PBEsol on HSE06 geometries gives the Mn$_{Si}$ defect in sinoite (Si$_2$N$_2$O) (spin-5/2 center with charge -2 and roughly C1 symmetry) a net unpaired spin on all manganese atoms combined of 4.35 electrons, a net unpaired spin on all nitrogen atoms combined of 0.36 electrons, a net unpaired spin on all oxygen atoms combined of 0.15 electrons and a net unpaired spin on all silicon atoms combined of 0.14 electrons.
r²SCAN on HSE06 geometries predicts that the Mn$_{Sn}$ defect in tetragonal rutile SnO$_2$ (charge 0, spin 3/2, about D2h symmetry) has a net unpaired spin on all manganese atoms combined of 2.91 electrons, a net unpaired spin on all oxygen atoms combined of 0.06 electrons and a net unpaired spin on all tin atoms combined of 0.03 electrons.